DFT results

Within HSE, C10H7ClN4 (P-1) is found to have a computed band gap of 4.0 eV. tin telluride (Pnma) was studied in HSE, where its computed band gap equals 0.5 eV. As measured, SnTe (Fm-3m) has a band gap of 0.18 eV.